{"formula": "sodium sulfhydrate(11-20) slab", "sg": "R3m", "case": "slab thickness = 15.5 Å", "xc": "HSE", "VBM depth below vacuum [eV]": 6.1}
{"formula": "KLiRhF6", "sg": "P312", "case": "(11-20) surface, 7.8 Å film", "xc": "r²SCAN", "VBM depth below vacuum [eV]": 7.2}
{"formula": "Ca4 Cl1 I1 N2(11-20) slab", "sg": "R-3m", "case": "slab thickness = 3.7 Å", "xc": "LDA", "VBM depth below vacuum [eV]": 2.9}
{"formula": "Sn1 Te4 Y4(010) slab", "sg": "C2/m", "case": "slab thickness = 8.6 Å", "xc": "r²SCAN", "VBM depth below vacuum [eV]": 4.3}
{"formula": "scandium dioxide(010) slab", "sg": "C2/m", "case": "slab thickness = 6.7 Å", "xc": "r2SCAN+D3(BJ)", "VBM depth below vacuum [eV]": 5.0}
{"formula": "LiN3", "sg": "R-3m", "case": "(11-20) surface, 4.9 Å film", "xc": "GGA-PBEsol", "VBM depth below vacuum [eV]": 5.8}
{"formula": "Br2 Cl4 Rb2 Zr1(010) slab", "sg": "C2/m", "case": "slab thickness = 7.2 Å", "xc": "rev-vdW-DF2", "VBM depth below vacuum [eV]": 7.1}
{"formula": "Cd1 Pb5 S6(10-10) slab", "sg": "P-3m1", "case": "slab thickness = 3.6 Å", "xc": "HSE", "VBM depth below vacuum [eV]": 4.9}
{"formula": "As2 Ge2 Sr1", "case": "2D sheet", "xc": "GGA-PBEsol", "VBM depth below vacuum [eV]": 4.4}
{"formula": "Sr5Sn2", "sg": "C2/c", "case": "(001) surface, 4.2 Å film", "xc": "r²SCAN", "VBM depth below vacuum [eV]": 2.4}
{"formula": "lithium zirconium oxide(100) slab", "sg": "Cmmm", "case": "slab thickness = 6.3 Å", "xc": "r²SCAN", "VBM depth below vacuum [eV]": 4.6}
{"formula": "Ge2 O3", "case": "Se(O) in a sheet, on 1 of 18 sublattice sites", "xc": "HSE", "remark": "doubtful", "VBM depth below vacuum [eV]": 6.3}
{"formula": "zinc tungsten oxide(001) slab", "sg": "P21/c", "case": "slab thickness = 10.3 Å", "xc": "HSE", "VBM depth below vacuum [eV]": 8.3}
{"formula": "avogadrite (KBF4)", "sg": "Pnma", "case": "(100) surface, 4.3 Å film", "xc": "rev-vdW-DF2", "VBM depth below vacuum [eV]": 8.9}
{"formula": "SrIrZnSn", "sg": "R3m", "case": "(11-20) surface, 8.8 Å film", "xc": "HSE", "VBM depth below vacuum [eV]": 3.9}
{"formula": "MgCd2Hg2Te5", "sg": "Imm2", "case": "(010) surface, 9.2 Å film", "xc": "HISS", "VBM depth below vacuum [eV]": 5.9}